Simulation summary

La$_9$Al$_3$O$_2$ [P-3m1], O-site C, site fraction 1/4 by r2SCAN => substitution energy 5.04 eV
beta-silver aluminum oxide (100) surface, 13.4 Å thick layer by MACE-MPA-0 (machine-learned potential) => surface energy 0.98 J m⁻²
Ta$_4$CoSi (101) surface [P4/mcc], 3.9 Å thick layer by HISS => work function φ 4.31 eV
CoI$_2$O$_6$ (001) surface [P2$_1$], 9.3 Å thick layer by HSE12 => total magnetic moment per atom 0.33 μ_B/atom
Ta$_3$B$_4$ [Immm], B-site S (3-fold site), site fraction 1/20 by HSE06 => near-Fermi-level density of states (DOS, window half-width ≈ 0.4 eV) 0.258 states/eV per atom
Mg$_2$B [P-3m1], B-site C, site fraction 1/18 by MACE-MPA-0 (machine-learned potential) => substitution energy 0.69 eV
Ba$_2$ThCu$_2$Se$_5$ (010) surface [C2/m], 6.3 Å thick layer by PBEsol => surface energy 0.81 J m⁻²
Sb$_6$S$_4$Te$_5$ [Cm], two-dimensional (2D) nanosheet, 1 monolayer by rVV10 => hole eff. mass (directional harmonic avg.) 0.413 m0
Ca4AlSn3 [C2/c], Na substituting for Ca, 1 in 16 by r2SCAN (remark: doubtful) => substitution energy 0.87 eV
Cs$_2$CaZn$_2$Se$_4$ [C2/m] by HSE06 => mass density 4.584 g/cm3, mean NN distance 2.771 angstrom, lattice parameter along the a axis 16.18 angstrom, length of lattice vector b 4.222 angstrom, lattice parameter c 8.416 angstrom, lattice angle β of the conventional cell 108.5 °
Zr$_2$TiVS$_8$ [P-3m1] by r2SCANh (remark: doubtful) => computed HOMO-LUMO gap 0.189 eV
Au$_2$AgAl [P4/mmm], neutral Ag-on-Au antisite defect, 32-atom simulation cell by r2SCAN+SOC => near-Fermi-level density of states (DOS, window half-width ≈ 0.4 eV) 0.269 states/eV per atom